Calculated properties

With r²SCAN on HSE06 geometries, we obtain for nickel at the boron position (Ni_B) in c-BN (charge 0, spin 3/2, about Td symmetry, nucleus: B with 4 N at 1.53 to 1.58 Å, 2.6 Å from the atom with the most spin, mean of 12 alike) (remark: in a test radical the isotropic part was over 25% off the all-electron value) an isotropic ¹¹B hyperfine coupling a of -1.79 MHz and an axial ¹¹B hyperfine coupling b (A∥ = a + 2b) of 1.07 MHz.